{"compound": "Pb4SnSe5(100) surface", "space_group": "No. 12", "system": "18.6 Å thick", "method": "HSE06 hybrid DFT", "calculated bandgap [eV]": 0.7}